DFT-PBEsol gives W2Co3Al (space group P4/mmm, tetragonal) (remark: without LO-TO splitting) a highest phonon wavenumber at q = 0 (without LO–TO splitting) of 371 cm^-1.

PET-OMat-S (machine-learned potential) predicts that Ti3IrNi3Si5 (space group R3m, rhombohedral) ((0001) biaxial strain, ε = +1%) has an elastic strain energy of 1.790 meV atom⁻¹ and an average of the two in-plane principal stresses (tension taken as positive) of 1.847 GPa.